Calculated properties

the reaction Al(acac)(CH3)2* → Al(acac)(CH3)* + CH3* on Al/Ru-terminated RuAl(110), acac: acetylacetonate | rev-vdW-DF2 | stretched Al-C bond length in the TS geometry (bond breaking) 2.45 Å | transition-state imaginary-mode wavenumber with immobile slab atoms, sign dropped 90 cm⁻¹ | Bader charge on the adsorbate in the transition state (net) -0.95 e | zero-point energy correction to the forward activation energy -0.02 eV
decomposition of AlH(CH3)2* to AlH(CH3)* + CH3* on CH3-covered Al/Ni-terminated NiAl(110) at 5.3 CH3/nm², 0.94 nm² cell | rev-vdW-DF2 | stretched Al-C bond length in the TS geometry (bond breaking) 2.94 Å | transition-state imaginary-mode wavenumber with immobile slab atoms, sign dropped 44 cm⁻¹ | Bader charge on the adsorbate in the transition state (net) 0.00 e | zero-point energy correction to the forward activation energy -0.01 eV